Computed values

compound & system & method & remark & result \\
\hline
Sn–O bond cleavage in Sn(OH)$_3$-OSn(OH)$_3$ (a cluster model of SnO$_2$) by HF$_2$⁻ in aqueous solution & no further explicit waters, etchant at 1 mol/L, a path on which the metal first binds the new group & LC-ωPBE-D3(BJ)/SMD//B3LYP-D4 & this method missed its lab check; the metal has fewer neighbors than in many solids, so may react far more easily than its film; the metal may hold too few waters; with so few waters the separated reactants lie too high, so the etchant seems too reactive; ωB97M-V's barriers on metals are below measured ones; forms with a further bridge, which can be much lower, were left out & Gibbs energy barrier at 25 °C (largest rise from the reactants or any minimum reached first, even off the path) 107.1 kJ/mol; log10 of the Eyring rate per bond in s⁻¹ (25 °C, 1 mol/L of etchant) -6.0 \\
the aqueous cleavage of the Si-C bond of Si(OSiH3)2(OH)-CH3 (a cluster model of a low-k organosilicate) by acid hydrolysis with H3O⁺ & 3 further explicit waters, etchant at 1 mol/L, an alternative to the lowest path found, direct path with no adduct & LC-ωPBE-D3(BJ)/SMD//B3LYP-D4 & this method missed its lab check; rough, as a constrained structure stands in for a saddle; probably too high, as the hydronium must stay beside the bond & Gibbs energy barrier at 25 °C (largest rise from the reactants or any minimum reached first) 194.7 kJ/mol \\
the aqueous cleavage of the Si-Si bond of Si(SiH3)(SnH3)(OH)-SiH3 (a cluster model of SiGeSn) by HF2⁻ & 3 further explicit waters, etchant at 1 mol/L, associative path & r2SCAN-D4/SMD//B3LYP-D4 & this method missed its lab check; B3LYP-D4 and ωB97M-V disagree, so the saddle may be misplaced & Gibbs energy barrier at 25 °C (largest rise from the reactants or any minimum reached first) 89.7 kJ/mol; log10 of the Eyring rate per bond in s⁻¹ (25 °C, 1 mol/L of etchant) -2.9 \\
aqueous-phase reaction of F⁻/NH$_4$⁺ with the low-k OSG model cluster Si(OSiH$_3$)$_2$(CH$_3$)–OSiH$_3$ that breaks the Si–O bond & 3 more waters included explicitly, 1 mol dm⁻³ etchant with its components already associated, proceeds associatively & r2SCAN-D4/SMD//B3LYP-D4 & this method missed its lab check & Gibbs energy barrier at 25 °C (largest rise from the reactants or any minimum reached first) 72.9 kJ/mol; log10 of the Eyring rate per bond in s⁻¹ (25 °C, 1 mol/L of preassociated etchant) 0.0 \\
HF$_2$⁻ pathway for Si–O cleavage of the SiO_xN_y model cluster SiF$_3$-OSi(NH$_2$)$_3$ in water & associative pathway, second alternative to the lowest one located, 3 additional explicit waters, etchant concentration 1 mol/L & ωB97M-V/C-PCM//B3LYP-D4 & this method missed its lab check; rough, as a constrained structure stands in for a saddle & Gibbs energy barrier at 25 °C (largest rise from the reactants or any minimum reached first) 65.5 kJ/mol \\
Zn-O cleavage step in wet etching of In, Ga, Zn or Sn oxide (e.g. IGZO or ITO) with aqueous HF (cluster model Zn(OH)(H$_2$O)$_2$-OIn(OH)$_2$(H$_2$O)) & extra explicit waters: 3, etchant: 1 M, path: new group binds to the metal first & ωB97M-V/C-PCM//B3LYP-D4 & this method missed its lab check; the metal has fewer neighbors than in many solids, so may react far more easily than its film; the metal may hold too few waters; ωB97M-V's barriers on metals are below measured ones; forms with a further bridge, which can be much lower, were left out & Gibbs energy barrier at 25 °C (largest rise from the reactants or any minimum reached first) 42.1 kJ/mol; log10 of the Eyring rate per bond in s⁻¹ (25 °C, 1 mol/L of etchant) 5.4 \\
aqueous cleavage of the Si-O bond of Si(OH)3-OSO2OH (a cluster model of SiO2 in sulfuric acid) by water (helped by H3PO4) & plus 3 explicit H2O, etchant conc. 1 M, proceeding associatively & LC-ωPBE-D3(BJ)/SMD//B3LYP-D4 & this method missed its lab check & Gibbs energy barrier at 25 °C (largest rise from the reactants or any minimum reached first) 43.0 kJ/mol; log10 of the Eyring rate per bond in s⁻¹ (25 °C, 1 mol/L of etchant) 5.3 \\
SiF3-NHSi(OH)3 + HF reaction in water (Si–N bond breaking, silicon nitride cluster model) & associative attack at 1 molar etchant, with 3 more water molecules included explicitly & PBE0-D3(BJ)/SMD//B3LYP-D4 & this method missed its lab check; ωB97M-V's Si-N barriers are far below those from measured etch rates & Gibbs energy barrier at 25 °C (largest rise from the reactants or any minimum reached first) 28.1 kJ/mol; log10 of the Eyring rate per bond in s⁻¹ (25 °C, 1 mol/L of etchant) 7.9 \\
aqueous oxidation of the Si-H bond of Si(OH)-H on an edge of a ten-atom cage cut from silicon and capped with H, as on a (100) face (a cluster model of silicon) by peracetic acid & alternative to the lowest reaction path found, via single-step oxidation, 3 extra explicit waters, c(etchant) = 1 mol/L & PBE0-D3(BJ)/SMD//B3LYP-D4 & this method missed its lab check & Gibbs energy barrier at 25 °C (largest rise from the reactants or any minimum reached first) 96.8 kJ/mol \\
the aqueous cleavage of the Si-Si bond of Si(SiH3)(OH)F-SiH3 (a cluster model of silicon) by HF2⁻ & 3 further explicit waters, etchant at 1 mol/L, associative path & ωB97M-V/C-PCM//B3LYP-D4 & this method missed its lab check & Gibbs energy barrier at 25 °C (largest rise from the reactants or any minimum reached first) 51.0 kJ/mol; log10 of the Eyring rate per bond in s⁻¹ (25 °C, 1 mol/L of etchant) 3.9 \\
In–N bond cleavage in In(OH)$_2$(H$_2$O)-NHIn(OH)$_2$(H$_2$O) (a cluster model of InN) by H$_3$PO$_4$ in aqueous solution & explicit solvation by 3 extra H2O, etchant conc. 1 M, alternate mechanism to the lowest found, via initial addition of the new ligand to the metal & ωB97M-V/SMD//B3LYP-D4 & this method missed its lab check; the metal has fewer neighbors than in many solids, so may react far more easily than its film; the metal may hold too few waters; ωB97M-V's barriers on metals are below measured ones; forms with a further bridge, which can be much lower, were left out & Gibbs energy barrier at 25 °C (largest rise from the reactants or any minimum reached first) 84.7 kJ/mol \\
Y–O bond cleavage in YCl$_2$(H$_2$O)-OY(OH)$_2$(H$_2$O) (a cluster model of Y$_2$O$_3$) by HF in aqueous solution & extra explicit waters: 3, etchant: 1 M, path: new group binds to the metal first & ωB97M-V/SMD//B3LYP-D4 & this method missed its lab check; the metal has fewer neighbors than in many solids, so may react far more easily than its film; the metal may hold too few waters; ωB97M-V's barriers on metals are below measured ones; forms with a further bridge, which can be much lower, were left out & Gibbs energy barrier at 25 °C (largest rise from the reactants or any minimum reached first) 46.1 kJ/mol; log10 of the Eyring rate per bond in s⁻¹ (25 °C, 1 mol/L of etchant) 4.7 \\
aqueous-phase reaction of the HF$_2$⁻ anion with the cyclic silicon nitride cluster Si(OH)$_2$NH(SiH$_2$NH) that breaks the Si–N bond of Si(OH)$_2$-NH & 3 additional explicit water molecules, 1 M etchant, direct pathway without an adduct, not the lowest path found & r2SCAN-D4/SMD//B3LYP-D4 & this method missed its lab check; ωB97M-V's Si-N barriers are far below those from measured etch rates & Gibbs energy barrier at 25 °C (largest rise from the reactants or any minimum reached first) 34.0 kJ/mol \\
the aqueous oxidation of the Si-H bond of SiH(SiH3)2-H (a cluster model of silicon) by HO2⁻ & 3 further explicit waters, etchant at 1 mol/L, multistep oxidation & LC-ωPBE-D3(BJ)/SMD//B3LYP-D4 & this method missed its lab check & Gibbs energy barrier at 25 °C (largest rise from the reactants or any minimum reached first) 107.8 kJ/mol; log10 of the Eyring rate per bond in s⁻¹ (25 °C, 1 mol/L of etchant) -6.1 \\
In–O bond cleavage in InF$_2$(H$_2$O)-OIn(OH)$_2$(H$_2$O) (a cluster model of In$_2$O$_3$) by OH⁻ in aqueous solution & with 3 extra water molecules treated explicitly, 1 mol L⁻¹ etchant, via hydrolysis & LC-ωPBE-D3(BJ)/SMD//B3LYP-D4 & this method missed its lab check; the metal has fewer neighbors than in many solids, so may react far more easily than its film; the metal may hold too few waters; ωB97M-V's barriers on metals are below measured ones; forms with a further bridge, which can be much lower, were left out & Gibbs energy barrier at 25 °C (largest rise from the reactants or any minimum reached first) 41.1 kJ/mol; log10 of the Eyring rate per bond in s⁻¹ (25 °C, 1 mol/L of etchant) 5.6 \\
Si–O bond-breaking reaction of Si(OH)$_3$-OAl(OH)$_2$(H$_2$O) (a molecular model of aluminum silicate) with HF and H$_3$O⁺ acting together in water & 3 more waters included explicitly, 1 mol dm⁻³ etchant with its components already associated, proceeds associatively & r2SCAN-D4/SMD//B3LYP-D4 & this method missed its lab check; the metal has fewer neighbors than in many solids, so may react far more easily than its film; the metal may hold too few waters; forms with a further bridge, which can be much lower, were left out & Gibbs energy barrier at 25 °C (largest rise from the reactants or any minimum reached first) 53.5 kJ/mol; log10 of the Eyring rate per bond in s⁻¹ (25 °C, 1 mol/L of preassociated etchant) 3.4 \\